Simulation summary

1. diamond-cubic germanium (Fd-3m), N-vacancy complex (N_Ge–V_Ge), at the measured lattice, charge -3, atom: Ge with 5 Ge at 2.49 to 3.21 Å, 2.0 Å from the defect: HSE06 ΔSCF on r²SCAN geometries (remark: such values missed their lab check; one k-point can split like atoms by about 0.3 eV) Ge 2p core-electron binding energy shift (ΔCEBE) relative to the pristine lattice -1.27 eV